When a defect pair of a Si vacancy defect and a C antisite on the Si site in 4H-silicon carbide (4H polytype, charge -2, spin 1, on the hexagonal site of Si and the quasi-cubic site of Si, about C1 symmetry, nucleus: Si with 4 C at 1.83 to 1.93 Å, 3.53 Å from the atom with the most spin) is calculated with DFT-HSE06 (remark: the isotropic part lacks core polarization), the A_iso(²⁹Si) is 15.2 MHz and the axial component b of the ²⁹Si hyperfine tensor (A∥ = a + 2b) is 0.21 MHz.
We ran r2SCAN on HSE06 geometries on a defect pair of a Si interstitial and a substitutional B impurity in diamond cubic silicon (charge 0, spin 1/2, about Cs symmetry, nucleus: Si with 1 B at 2.02 Å and 3 Si at 2.35 to 2.38 Å, 2.02 Å from the atom with the most spin) (remark: this charge is never the stable one; the isotropic part lacks core polarization) and found that its A_iso(²⁹Si) is -18.5 MHz and its axial component b of the ²⁹Si hyperfine tensor (A∥ = a + 2b) is -0.66 MHz.